{"formula": "TaHfSeTeS2", "sg": "Pm", "xc": "rev-vdW-DF2", "remark": "doubtful: it includes the strain energy of another functional's geometry", "mixing enthalpy with respect to Pm HfTaSeTe3 and Pm HfTaSeS3 [meV atom⁻¹]": 13.73}